## Th(TeO3)2 (thorium tellurite) (space group #14)
G0W0 with spin-orbit coupling results
calculated band gap: 5.56 eV

## MgGa2GeN4 (space group I-42m)
r2SCAN results
density: 5.27 g/cm³
energy above competing phases: 24 meV/atom
cohesive energy: 4.47 eV/atom

## SrRe3OsSi2 (space group Amm2)
r²SCAN, with independent particles results
film's extinction coefficient k at 193 nm: 2.29
film's refractive index n at 193 nm: 1.62
thickness for an optical density of 3 at 193 nm: 47 nm

## NH4GeBO4 (space group #33)
r2SCAN results
shear modulus: 47 GPa
Young's modulus: 116 GPa

## WSi2O6 (space group #15)
Boltzmann equation in r²SCAN+U results
share of the lattice thermal conductivity that is tunnelling between modes at 300 K by the Boltzmann equation in r2SCAN+U: 7.00 %
mean width of the phonons, as a share of their frequency, at 300 K by the Boltzmann equation in r2SCAN+U: 1.80 %

## Sn7Mn5(112) slab (space group #107)
r2SCAN results
surface energy: 0.72 J/m2

## Ir3Bi2S2 (space group R-3m)
r2SCAN results
net magnetic moment: 0.00 μB/atom

## ordered K2Te1.5S1.5 (space group #1)
r²SCAN+rVV10 results
net magnetic moment: 0.00 μB/atom

## ReWVS6 (space group #176)
r²SCAN+rVV10 results
net magnetic moment: 0.00 μB/atom

## DyTlSe2 (space group #166)
r²SCAN+rVV10 results
volume: 28.4 Å³/atom

## SrLaAlO4 (strontium lanthanum aluminate) (space group #14), (011) surface
r2SCAN results
surface energy: 1.11 J/m2

## CaB4 (calcium tetraboride) (space group #127)
r2SCAN results
volume: 10.4 Å³/atom

## MoKO3 (space group #221)
r²SCAN+rVV10 results
remark: the magnetic order is undecided
net magnetic moment: 0.03 μB/atom

## anatase (titanium dioxide)
r²SCAN+U results
shear modulus: 62 GPa
Young's modulus: 170 GPa
measured: TiO2 (P42/mnm): shear modulus = 111.5 GPa (polycrystal, 298 K, density 4250 kg/m3, read from graph), Young's modulus = 284.2 GPa (density 4250 kg/m3, read from graph)

## V2SiO4 (space group #62), element: V
harmonic phonons in HSE06 (as a correction to r²SCAN's, with PBEsol+U's Born charges) results
lowest optical phonon at Γ (negative if imaginary) by HSE06: 105 cm⁻¹
highest phonon at Γ without the LO shift by HSE06: 970 cm⁻¹
lowest phonon among the waves that double the cell (negative if imaginary) by HSE06: 61 cm⁻¹
most imaginary phonon (negative, or 0 if there is none) by HSE06: 0 cm⁻¹
top of the phonon spectrum by HSE06: 1034 cm⁻¹
mean phonon frequency by HSE06: 445 cm⁻¹

## Sn2La2O5S2 (space group #139)
r2SCAN results
bulk modulus: 118 GPa

## Ir2Fe3TeS12 (space group #11)
r2SCAN results
shear modulus: 56 GPa
Young's modulus: 131 GPa

## FeCa8Ge (space group #129)
r2SCAN results
net magnetic moment: 0.00 μB/atom

## WBO4 (space group #141)
r2SCAN results
largest atomic moment: 0.43 μB
magnetisation: 0.00 T
lead of parallel spins over the best other order: -84 meV per magnetic atom

## RuCuSe4 (space group #14)
r2SCAN results
highest vibration at Γ, without the longitudinal shift: 254 cm⁻¹

## V2O5 (space group P4/n)
r²SCAN+U results
density: 3.41 g/cm³
energy above competing phases: -61 meV/atom
measured: V2O5 (Pmmn): density = 3.36 g/cm³ (293 K)

## Cu2AgNaO4 (space group #12)
HSE06 results
volume: 12.3 Å³/atom

## Ba5In4Sb6 (space group Pmmn)
r²SCAN+rVV10 results
formation energy: -0.95 eV/atom

## Ag2ZnSnS4 (silver zinc tin sulfide) (space group #7)
r2SCAN results
formation energy: -0.50 eV/atom